[optB86b-vdW on r²SCAN geometries] IrO2 (space group P42/mnm), dissolved Ag, rich limits set by the pure elements or spontaneous vacancies, ignoring other compounds (remark: the same calculation in r2SCAN missed its lab check; this route is in doubt): Q (V_Ir mechanism, equilibrium, Ir-rich, from the most stable site) = 7.38 eV, activation energy for Ir-vacancy-mediated diffusion at equilibrium under O-rich conditions, referenced to the most stable site = 4.55 eV
[RPBE on r²SCAN geometries] IrSi (space group Pnma), Nb dissolved, Δμi ≤ 0 and vacancy E_f ≥ 0 as the only bounds on the rich limits, no limits from other compounds (remark: the same calculation in r2SCAN missed its lab check; this route is in doubt): Q (V_Ir mechanism, equilibrium, Ir-rich, from the most stable site) = 5.04 eV, activation energy for Ir-vacancy-mediated diffusion at equilibrium under Si-rich conditions, referenced to the most stable site = 2.97 eV